Simulation summary

Crystal; Space group; System; Method; Result
V4WRu; P4/mmm; (110) slab, 8.4 Å film; PBEsol; electron work function 4.8 eV
Sc5Bi; Cmmm; -; HSEsol+SOC; calculated band gap 0.0 eV